Simulation summary

Calculations on the Pt2NiAgAl6 (11-20) surface [#156] (t_film = 4.2 Å) with HSE yield a vacuum work function of 4.63 eV. With GGA-PBEsol, we obtain for a (110)-oriented slab of CoGaGe (ca. 10 Å thick, in the ordered crystal's own setting, outermost Co sites occupied by Fe) a vacuum work function of 4.65 eV. Calculations on a substitutional Si impurity at the Al site (Si_Al) in TiRuRhAl [#216] (1 out of 8) with GGA-PBEsol yield a D(E) averaged from about 0.4 eV below to about 0.4 eV above E_F of 0.348 states/eV per atom. With r²SCAN, we obtain for MnCoNiSe3 [P21/m] (remark: doubtful) a net magnetization of 0.74 μB/atom. With PET-OMat-S (machine-learned potential), we obtain for a substitutional Hf impurity at the Zr site (Hf_Zr) in Zr2GaN [#194] (1 out of 16) a substitution energy E_sub of 0.08 eV. Calculations on the (10-10) surface of Cr2Al [P-3m1] (14.1 Å film) with WC yield a D(E) averaged from about 0.2 eV below to about 0.2 eV above E_F of 0.895 states/eV per atom. With GGA-PBEsol, we obtain for the Hf2Nb2CN2 (100) surface [#44] (t_film = 6.6 Å) a vacuum work function of 3.11 eV. Calculations on the (0001) surface of Fe2Ni7 [P-31m] (6.0 Å film) with EAM (force field) yield a γ_surf of 1.68 J m-2.